C₁₄H₈Fe₂N₂O₈Se₂ (P2₁, #4) / r2SCAN+rVV10 / electrons per atom (filled shells, N 2p) 2.4 / band centre from the valence band top (filled shells, N 2p) -6.71 eV / electrons per atom (filled shells, H 1s) 0.7 / band centre from the valence band top (filled shells, H 1s) -6.42 eV / electrons per atom (filled shells, Fe 3d) 6.9 / band centre from the valence band top (filled shells, Fe 3d) -2.13 eV
SrMg₆Cu₆ (Immm, #71) / DFT (r2SCAN) / plasma frequency 5.28 eV / rms Fermi velocity 6.63 ×10⁵ m/s / resistivity times mean free path 12.8 ×10⁻¹⁶ Ω m² / lowest plasma frequency 5.12 eV / highest plasma frequency 5.43 eV / resistivity times mean free path along best axis 12.4 ×10⁻¹⁶ Ω m²
KPbLaBr₆ (P-31c, #163) / r2SCAN+rVV10 / calculated least direct gap 4.11 eV / calculated band gap with spin-orbit coupling 3.71 eV
Mg₁₄ZrZn (P-6m2, #187) / DFT (r2SCAN) / volume 21.9 Å³ per atom
La₂Cl₅ (P2₁/m, #11) / r2SCAN+rVV10 shifted to the HSE06 gap / refractive index at 589 nm (at 11° from a) 1.65 / refractive index at 589 nm (along b) 1.74 / refractive index at 589 nm (at 13° from c) 2.03
Au₆Sn₂Si (P2₁/c, #14) / DFT (r2SCAN) / field gradient Vzz (Sn) 6.31 ×10²¹ V/m² / field gradient's asymmetry (Sn) 0.66 / field gradient Vzz (Si) 4.84 ×10²¹ V/m² / field gradient's asymmetry (Si) 0.11
Fr₃La(PO₄)₂ (P-3m1, #164) / DFT (r2SCAN) / energy above hull 0.0 meV/atom / density 6.05 g/cm³ / formation energy with spin-orbit coupling -2.722 eV/atom
Li₄FeW₃O₁₂ (P2, #3) / r2SCAN+U / energy above hull 55 meV/atom / density 6.32 g/cm³